First-principles data

- ScGaO3 (R32): DFT-PBEsol calculated density 5.058 g cm⁻³, mean NN distance 1.994 angstrom, a-axis lattice constant 5.154 angstrom, cell parameter along the c axis 13.93 angstrom, mean separation ⟨d⟩ between gallium and its 6 closest neighbors 2.027 angstrom